Calculated properties

When RbPbBr3 [Cmcm] is calculated with r2SCAN+rVV10, the density is 5.00 g/cm³, the energy above competing phases is 8 meV/atom and the cohesive energy is 3.13 eV/atom.

When YHfB3Sb [P-6m2] is calculated with DFT-r2SCAN, the density is 7.68 g/cm³, the energy above competing phases is 283 meV/atom, the cohesive energy is 6.01 eV/atom and the states at Fermi level is 0.42 per eV per atom.

We ran DFT-PBEsol on Ba3NTe [Cmcm] and found that its density is 5.42 g/cm³, its energy above competing phases is 71 meV/atom and its states at Fermi level is 0.36 per eV per atom.

When Pd5Cu2Ge [Pbam, no. 55] is calculated with DFT-r2SCAN, the density is 10.84 g/cm³, the energy above competing phases is -3 meV/atom, the cohesive energy is 4.31 eV/atom and the states at Fermi level is 0.42 per eV per atom.

We ran DFT-r2SCAN on Ag6AuSc5(SeO4)12 [C2/m, no. 12] and found that its density is 4.37 g/cm³, its energy above competing phases is 29 meV/atom and its cohesive energy is 4.02 eV/atom.

We ran DFT-r2SCAN on TaNiP [Pnma, no. 62] and found that its density is 11.76 g/cm³, its energy above competing phases is 0 meV/atom, its cohesive energy is 6.14 eV/atom and its states at Fermi level is 0.13 per eV per atom.

When CsMgSb [P4/nmm, no. 129] is calculated with r2SCAN+rVV10, the density is 4.33 g/cm³, the energy above competing phases is -103 meV/atom and the cohesive energy is 2.55 eV/atom.

When Pt6CuGe [Fm-3m, no. 225] is calculated with DFT-r2SCAN, the density is 18.33 g/cm³, the cohesive energy is 5.42 eV/atom and the states at Fermi level is 0.759 per eV per atom.

When Ba5Bi2Te2 [R-3m, no. 166] is calculated with r2SCAN+rVV10, the density is 5.50 g/cm³, the energy above competing phases is 116 meV/atom and the cohesive energy is 3.87 eV/atom.

When UReB4 [P-6] is calculated with DFT-r2SCAN, the density is 12.48 g/cm³, the energy above competing phases is 143 meV/atom, the cohesive energy is 6.73 eV/atom and the states at Fermi level is 0.41 per eV per atom.

We ran r2SCAN+rVV10 on NaTa4Ni20Cu4Te4 [I4/mmm] and found that its density is 9.29 g/cm³, its energy above competing phases is 18 meV/atom, its cohesive energy is 5.07 eV/atom and its states at Fermi level is 0.29 per eV per atom.

When ZnPtTeO6 [P312, no. 149] is calculated with DFT-r2SCAN, the density is 7.91 g/cm³, the energy above competing phases is 10 meV/atom and the cohesive energy is 3.99 eV/atom.

When TiSnB2O3N2 [P312, no. 149] is calculated with DFT-r2SCAN, the density is 3.27 g/cm³, the energy above competing phases is 15 meV/atom and the cohesive energy is 6.29 eV/atom.

When NaTa3N4 [P6_3/mmc, no. 194] is calculated with r2SCAN+rVV10, the density is 11.60 g/cm³, the cohesive energy is 6.79 eV/atom and the states at Fermi level is 0.534 per eV per atom.

When B4As3P [Pmn2_1, no. 31] is calculated with DFT-r2SCAN, the density is 4.72 g/cm³, the energy above competing phases is 35 meV/atom and the cohesive energy is 4.78 eV/atom.

We ran r2SCAN+rVV10 on Sr3IrO6 [Fddd, no. 70] and found that its density is 6.30 g/cm³, its energy above competing phases is 50 meV/atom and its cohesive energy is 5.37 eV/atom.